| Compound | Space group | System | Method | Remark | Result |
|---|---|---|---|---|---|
| Sr2YTaO6 | P21/c | La on Sr's site | r2SCAN with HSE06 band edges | further charges may be stable | unpaired electrons (charge +1) 0.00; unpaired electrons (charge 0) 1 |
| ZrP2S6 | P42/m | O on S's site, site 8k at 0.21 0.31 0.18 | r2SCAN with HSE06 band edges | - | unpaired electrons (charge +1) 1; unpaired electrons (charge 0) 0.00 |
| AgMg2AlSe4 | I-42m | lithium atom occupying a magnesium lattice site | r2SCAN+rVV10 with HSE06 band edges | further charges may be stable | unpaired electrons (charge 0) 1; unpaired electrons (charge -1) 0.00 |
| ordered Cd0.5Zn0.5S | Pmc2_1 | sulfur-on-cadmium antisite | r2SCAN with HSE06 band edges | further charges may be stable | unpaired electrons (charge +2) 0.00; unpaired electrons (charge +1) 1; unpaired electrons (charge 0) 0.00; unpaired electrons (charge -2) 0.00 |
| ordered Mg0.5Cd0.5Te | Pmc2_1 | magnesium vacancy | r2SCAN+rVV10 with HSE06 band edges | further charges may be stable | unpaired electrons (charge +2) 0.00; unpaired electrons (charge 0) 0.00; unpaired electrons (charge -1) 1; unpaired electrons (charge -2) 0.00 |
| CdBeS2 | Pna2_1 | nitrogen atom occupying a sulfur lattice site, 4a site at (0.05, 0.6, 0.66) | r2SCAN with HSE06 band edges | - | unpaired electrons (charge +1) 0.00; unpaired electrons (charge 0) 1; unpaired electrons (charge -1) 0.00 |
| sulvanite Cu3NbTe4 | - | antimony atom occupying a tellurium lattice site | r2SCAN+rVV10 with HSE06 band edges | - | unpaired electrons (charge 0) 1; unpaired electrons (charge -1) 0.00 |
| Mg3V2O8 | R-3m | silicon atom occupying a vanadium lattice site | r2SCAN with HSE06 band edges | further charges may be stable | unpaired electrons (charge 0) 1; unpaired electrons (charge -1) 0.00 |
| ordered WSe0.5S1.5 | Pm | selenium-on-tungsten antisite, 1a site at (0, 0, 0) | r2SCAN+rVV10 with HSE06 band edges | - | unpaired electrons (charge 0) 0.00; unpaired electrons (charge -1) 1; unpaired electrons (charge -2) 0.00 |
| CuAu-ordered CuAlS2 | - | copper self-interstitial | r2SCAN with HSE06 band edges | - | unpaired electrons (charge +1) 0.00; unpaired electrons (charge 0) 1; unpaired electrons (charge -1) 0.00 |
| BaGeTeO6 | P312 | oxygen self-interstitial | r2SCAN with HSE06 band edges | - | unpaired electrons (charge +2) 2; unpaired electrons (charge +1) 1; unpaired electrons (charge 0) 0.00; unpaired electrons (charge -1) 1 |
| Ag2Ga2Se3S | C2 | nitrogen atom occupying a selenium lattice site, 4c lattice site at (0.24, 0.24, 0.27) in reduced coordinates | r2SCAN with HSE06 band edges | - | unpaired electrons (charge 0) 1; unpaired electrons (charge -1) 0.00 |